Computed values

| Formula | System | Functional | Remark | Mean length of the stretching bonds [Å] | Cartesian force constant between the bond's two atoms (along the bond) [eV/Å²] |
|---|---|---|---|---|---|
| α-cristobalite SiO2(101) slab bearing 4.9 single silanols (≡Si-OH) per square nanometer of surface | band of the Si-O stretch of OH bonded to Hf and Si (one mode per cell) at the reacting site after the step O-H* + HfCp(NMe2)3 → O-Hf(NMe2)3* + CpH, 1.6 nm² cell | r2SCAN+rVV10 | the product may have lower forms | 1.653 | 22.0 |